HSE06 hybrid DFT predicts that Rb3NaAu2BiSb [#6] has an energy of mixing from Rb3NaAu2Sb2 and Rb3NaAu2Bi2 in the Pm structure of 2.823 meV/atom.